[PET-MAD-S 1.6 (machine-learned potential)] TiSeO in P31: G_Hill = 10.19 GPa, isotropic Young's modulus in the Voigt–Reuss–Hill (VRH) scheme = 24.72 GPa, c11 = 25.87 GPa, c12 = 8.39 GPa, c13 = 5.92 GPa, c33 = 37.82 GPa
[r2SCAN] Ta2Ca2O7 in Fd-3m: G_Hill = 107.6 GPa, isotropic Young's modulus in the Voigt–Reuss–Hill (VRH) scheme = 265.0 GPa, c11 = 289.7 GPa, c12 = 102.0 GPa, c44 = 117.9 GPa
[MACE-MPA-0 (machine-learned potential)] ZrCo5Al2 in R-3m: G_Hill = 67.10 GPa, isotropic Young's modulus in the Voigt–Reuss–Hill (VRH) scheme = 180.7 GPa, c11 = 312.6 GPa, c12 = 142.5 GPa, c13 = 129.2 GPa, c33 = 339.8 GPa
[PBEsol] HfPbRb2Se4 in P2/m, lattice parameters set to K2PbHfSe4 values: G_Hill = 25.91 GPa, isotropic Young's modulus in the Voigt–Reuss–Hill (VRH) scheme = 65.94 GPa, isotropic Poisson ratio (VRH) = 0.272, longitudinal sound speed in the polycrystalline material = 3.582 km s⁻¹, shear sound speed (polycrystalline) = 2.004 km s⁻¹
[SevenNet-0 (machine-learned potential)] Cr5Y3O12 in Ia-3d: G_Hill = 41.04 GPa, isotropic Young's modulus in the Voigt–Reuss–Hill (VRH) scheme = 111.7 GPa, c11 = 186.6 GPa, c12 = 107.2 GPa, c44 = 41.95 GPa, isotropic Poisson ratio (VRH) = 0.361
[MACE-MPA-0 (machine-learned potential)] Pt3V in P63/mmc: G_Hill = 88.64 GPa, isotropic Young's modulus in the Voigt–Reuss–Hill (VRH) scheme = 236.5 GPa, c11 = 418.9 GPa, c12 = 192.8 GPa, c13 = 147.4 GPa, c33 = 343.5 GPa
[vdW-DF3-opt2] Bi2AuCuSr4 in P4/mmm: G_Hill = 21.96 GPa, isotropic Young's modulus in the Voigt–Reuss–Hill (VRH) scheme = 55.18 GPa, c11 = 66.01 GPa, c12 = 29.76 GPa, c13 = 18.00 GPa, c33 = 76.10 GPa
[PBEsol] MoSc2O6 in I-42m: G_Hill = 54.67 GPa, isotropic Young's modulus in the Voigt–Reuss–Hill (VRH) scheme = 147.0 GPa, c11 = 196.0 GPa, c12 = 150.7 GPa, c13 = 116.2 GPa
[PBEsol] AgCuSbO3 in Pc: G_Hill = 22.05 GPa, isotropic Young's modulus in the Voigt–Reuss–Hill (VRH) scheme = 60.38 GPa, isotropic Poisson ratio (VRH) = 0.369, longitudinal sound speed in the polycrystalline material = 3.840 km s⁻¹, shear sound speed (polycrystalline) = 1.750 km s⁻¹
[PET-MAD-S 1.6 (machine-learned potential)] Pb2SnZnTe4 in P4/mmm: G_Hill = 20.94 GPa, isotropic Young's modulus in the Voigt–Reuss–Hill (VRH) scheme = 53.52 GPa, c11 = 66.39 GPa, c12 = 38.57 GPa, c13 = 12.86 GPa, c33 = 100.5 GPa
[PET-OMAD-S (machine-learned potential)] YZnSb in P63/mmc: G_Hill = 14.05 GPa, isotropic Young's modulus in the Voigt–Reuss–Hill (VRH) scheme = 39.28 GPa, c11 = 86.94 GPa, c12 = 79.92 GPa, c13 = 44.14 GPa, c33 = 78.55 GPa
[PET-OMat-S (machine-learned potential)] W3Ru4Ti in I4/mmm, on the lattice of Nb3Ru4Ti: G_Hill = 66.98 GPa, isotropic Young's modulus in the Voigt–Reuss–Hill (VRH) scheme = 181.8 GPa, c11 = 300.6 GPa, c12 = 127.6 GPa, c13 = 197.1 GPa, c33 = 268.1 GPa
[MACE-MPA-0 (machine-learned potential)] NaInSnTe4 in I-4: G_Hill = 7.42 GPa, isotropic Young's modulus in the Voigt–Reuss–Hill (VRH) scheme = 19.21 GPa, c11 = 21.84 GPa, c12 = 8.98 GPa, c13 = 14.43 GPa, c33 = 23.17 GPa
[CHGNet 0.3.0 (machine-learned potential)] Ti5Se4 in I4/m: G_Hill = 17.63 GPa, isotropic Young's modulus in the Voigt–Reuss–Hill (VRH) scheme = 49.17 GPa, c11 = 90.28 GPa, c12 = 72.92 GPa, c13 = 66.83 GPa, c33 = 108.0 GPa
[r2SCAN] GaAl6ScN8 in P3m1: G_Hill = 96.93 GPa, isotropic Young's modulus in the Voigt–Reuss–Hill (VRH) scheme = 250.1 GPa, c11 = 366.4 GPa, c12 = 128.5 GPa, c13 = 109.4 GPa
[MACE-MPA-0 (machine-learned potential)] Ga2PbPt2 in P63/mmc: G_Hill = 21.19 GPa, isotropic Young's modulus in the Voigt–Reuss–Hill (VRH) scheme = 58.80 GPa, c11 = 96.70 GPa, c12 = 78.11 GPa, c13 = 75.54 GPa, c33 = 146.2 GPa
[EAM (force field)] PdPtFe2 in Pmmm: G_Hill = 57.69 GPa, isotropic Young's modulus in the Voigt–Reuss–Hill (VRH) scheme = 156.9 GPa, isotropic Poisson ratio (VRH) = 0.360, longitudinal sound speed in the polycrystalline material = 4.475 km s⁻¹, shear sound speed (polycrystalline) = 2.091 km s⁻¹, Debye temperature ΘD from the average sound velocity = 298.1 K
[r2SCAN] SnAgBaNaS4 in I-4: G_Hill = 14.24 GPa, isotropic Young's modulus in the Voigt–Reuss–Hill (VRH) scheme = 38.21 GPa, c11 = 73.14 GPa, c12 = 37.00 GPa, c13 = 26.54 GPa
[PBEsol] ordered Si0.5Ge0.5 in P63mc: G_Hill = 57.03 GPa, isotropic Young's modulus in the Voigt–Reuss–Hill (VRH) scheme = 138.6 GPa, c11 = 163.9 GPa, c12 = 46.46 GPa, c13 = 32.58 GPa
[PET-MAD-S 1.6 (machine-learned potential)] Bi6Y5La in C2/m: G_Hill = 24.17 GPa, isotropic Young's modulus in the Voigt–Reuss–Hill (VRH) scheme = 62.57 GPa, isotropic Poisson ratio (VRH) = 0.294, longitudinal sound speed in the polycrystalline material = 3.253 km s⁻¹, shear sound speed (polycrystalline) = 1.756 km s⁻¹, Debye temperature ΘD from the average sound velocity = 183.0 K
[r2SCAN] Sr2BiNbO6 in C2/m, on the lattice of Ba2BiNbO6: G_Hill = 42.19 GPa, isotropic Young's modulus in the Voigt–Reuss–Hill (VRH) scheme = 111.3 GPa, isotropic Poisson ratio (VRH) = 0.319, longitudinal sound speed in the polycrystalline material = 5.127 km s⁻¹, shear sound speed (polycrystalline) = 2.645 km s⁻¹
[MACE-MPA-0 (machine-learned potential)] SnFeMnV in F-43m: G_Hill = 56.25 GPa, isotropic Young's modulus in the Voigt–Reuss–Hill (VRH) scheme = 150.0 GPa, c11 = 194.5 GPa, c12 = 128.2 GPa, c44 = 80.13 GPa, isotropic Poisson ratio (VRH) = 0.334
[MACE-MPA-0 (machine-learned potential)] Ni5Co3 in I-4m2, lattice parameters set to Rh3Ni5 values: G_Hill = 76.42 GPa, isotropic Young's modulus in the Voigt–Reuss–Hill (VRH) scheme = 187.0 GPa, c11 = 193.0 GPa, c12 = 80.56 GPa, c13 = 73.88 GPa, c33 = 174.9 GPa
[PBEsol] ScNaCs2Cl6 double perovskite, lattice parameters set to Cs2NaTbCl6 values: G_Hill = 8.92 GPa, isotropic Young's modulus in the Voigt–Reuss–Hill (VRH) scheme = 22.09 GPa, c11 = 27.38 GPa, c12 = 7.37 GPa, c44 = 8.26 GPa
[SevenNet-0 (machine-learned potential)] Zn2Ir3Sr in P6/mmm: G_Hill = 35.67 GPa, isotropic Young's modulus in the Voigt–Reuss–Hill (VRH) scheme = 98.85 GPa, c11 = 180.9 GPa, c12 = 112.3 GPa, c13 = 113.4 GPa, c33 = 281.0 GPa
[SevenNet-l3i5 (machine-learned potential)] PdIrNi4Ge2 in P-4m2: G_Hill = 33.27 GPa, isotropic Young's modulus in the Voigt–Reuss–Hill (VRH) scheme = 93.94 GPa, c11 = 199.8 GPa, c12 = 160.5 GPa, c13 = 168.7 GPa, c33 = 207.8 GPa
[MACE-MPA-0 (machine-learned potential)] CuNiMg2 in Fm-3m: G_Hill = 28.85 GPa, isotropic Young's modulus in the Voigt–Reuss–Hill (VRH) scheme = 76.48 GPa, c11 = 86.45 GPa, c12 = 66.20 GPa, c44 = 56.21 GPa, isotropic Poisson ratio (VRH) = 0.325
[SevenNet-l3i5 (machine-learned potential)] GaNaAsH in P63mc: G_Hill = 15.71 GPa, isotropic Young's modulus in the Voigt–Reuss–Hill (VRH) scheme = 40.62 GPa, c11 = 70.81 GPa, c12 = 30.14 GPa, c13 = 15.95 GPa, c33 = 42.63 GPa
[PBEsol] CaZrSO6 in P312: G_Hill = 51.63 GPa, isotropic Young's modulus in the Voigt–Reuss–Hill (VRH) scheme = 134.8 GPa, c11 = 269.7 GPa, c12 = 149.3 GPa, c13 = 51.26 GPa
[EAM (force field)] MoPd7Pt in Imm2: G_Hill = 45.47 GPa, isotropic Young's modulus in the Voigt–Reuss–Hill (VRH) scheme = 125.5 GPa, isotropic Poisson ratio (VRH) = 0.381, longitudinal sound speed in the polycrystalline material = 4.298 km s⁻¹, shear sound speed (polycrystalline) = 1.888 km s⁻¹, Debye temperature ΘD from the average sound velocity = 257.4 K
[PET-OMat-S (machine-learned potential)] CrCu2GeSe4 in I-42m: G_Hill = 16.08 GPa, isotropic Young's modulus in the Voigt–Reuss–Hill (VRH) scheme = 44.15 GPa, c11 = 72.45 GPa, c12 = 58.43 GPa, c13 = 48.94 GPa, c33 = 67.76 GPa
[PET-OMAD-S (machine-learned potential)] HfSiC2 in P63mc: G_Hill = 58.13 GPa, isotropic Young's modulus in the Voigt–Reuss–Hill (VRH) scheme = 156.3 GPa, c11 = 276.9 GPa, c12 = 100.5 GPa, c13 = 122.7 GPa, c33 = 265.9 GPa